DFT results

## (010) KO₂Sb surface [C2/c, No. 15]
r²SCAN+rVV10 results
γ_surf: 0.28 J/m²

## Mg-Sn compound Mg₅Sn₂ [Ibam, No. 72]
r²SCAN results
elastic shear modulus: 13 GPa
Young's modulus of elasticity: 37 GPa

## Ni-Be compound Ni₃Be₂ [I4/mmm, No. 139]
r²SCAN results
density ρ: 7.16 g/cm3
energy relative to competing phases: 12 meV/atom
cohesive energy: 4.67 eV per atom
DOS at the Fermi level: 0.47 per eV per atom

## TiTa3O6 [R-3]
r²SCAN results
density ρ: 8.77 g/cm3
energy relative to competing phases: -26 meV/atom
cohesive energy: 7.35 eV per atom